First-principles data

With RPA+ on HSE06's orbitals, we obtain for Si migration by the vacancy mechanism in BN (zinc-blende, on B's site, paired with a vacancy of B, charge -2) (remark: this method missed its lab check) a migration energy barrier for 3D percolation of 3.91 eV.
With HSE06, we obtain for interstitial zinc diffusion in 3C-silicon carbide (q = +2) (remark: this method missed its lab check) a migration energy barrier for 3D percolation of 1.91 eV.
With HSE06, we obtain for interstitial manganese diffusion in rutile titanium dioxide (q = +3, unpaired electrons: 4) an energy barrier for migration along [0 0 1] of 0.55 eV.
Calculations on interstitial manganese diffusion in polar orthorhombic hafnium oxide (q = +3, unpaired electrons: 4) with HSE06 (remark: r2SCAN's barrier changed by +0.44 eV from the smaller supercell to the larger, so it may not be converged in the cell's size; r2SCAN's value in the smaller cell, where this and the later corrections are taken, differs from the larger cell's by 0.45 eV; this method missed its lab check) yield a migration energy barrier in the [0 0 1] direction of 2.33 eV.